Computed values

Sn2Te3 in #166, neutral H_i, supercell of 35 atoms, under tin-rich conditions / PET-MAD-S 1.6 (machine-learned potential) (remark: doubtful: it includes the strain energy of another functional's geometry) / defect formation energy: 0.79 eV